MnFePt6 [#123] by PET-OMat-S (machine-learned potential) → volume 15.0 Å³ per atom
ZrTiS2Se2 [P-3m1], neutral Zr vacancy, 24-atom cell, from the pure elements by MACE-MPA-0 (machine-learned potential) (remark: doubtful: it includes the strain energy of another functional's geometry) → formation energy 7.99 eV
Ga3Al3As3Bi2Sb [#8], (0 1 0) surface plane, 12.8 Å film by LDA → electron affinity 4.11 eV
Ni2GeSi [P21] by MACE-MPA-0 (machine-learned potential) → volume 12.1 Å³ per atom
WMoO6 [#6] by GGA-PBE (remark: doubtful) → electron effective mass 0.84 electron masses
skutterudite CoAs3 [Im-3], neutral Co interstitial, 32-atom cell, Co-rich by AM05 (remark: doubtful: it includes the strain energy of another functional's geometry) → formation energy 1.31 eV
Sn2Pb2SiGe5 [#5] by r²SCAN (remark: doubtful: it includes the strain energy of another functional's geometry) → formation energy 0.12 eV per atom
In2Ga2SSe3 [#156], gallium-site lead (Pb(Ga)) (next to 1 In and 3 Se), under +1% of biaxial strain in the (0001) plane (on the ordered crystal's own axes), 1 in 8 by GGA-PBE (remark: doubtful: it includes the strain energy of another functional's geometry) → substitution energy 1.42 eV